First-principles data

Crystal & System & Method & Remark & Initial-state O 1s core-level shift (CLS) from the mean O binding energy in the defect-free film [eV] & O 1s BE shift (initial state only, same atom, defective minus pristine) [eV] \\
\hline
a-InGaZnO4 (cooling rate 270 K/ps) & O atom (bonded to 1 Ga and 3 Zn; 3.98 Å from the defect) at interstitial H (charge -1; as H on metal; nearest metals Zn at 1.7 Å, In at 1.9 Å, Ga at 2.9 Å, In at 3.1 Å and Ga at 3.5 Å) & DFT-r2SCAN & not checked against measurements; a learned potential made the glass; usually not the lowest form at this charge; includes a lasting rearrangement of the glass; without the cell's charged background, about 0.2 eV higher per unit of positive charge; with the core hole its sign may differ & -0.63 & 0.06 \\